First-principles data

CuPbSeTe (Amm2) by optB88-vdW => theoretical bandgap energy 0.00 eV
Pb<sub>4</sub>GeSe<sub>2</sub>Te<sub>3</sub> (R3m), in the unit cell of Pb<sub>4</sub>SnSe<sub>2</sub>Te<sub>3</sub> by TASK => theoretical bandgap energy 1.37 eV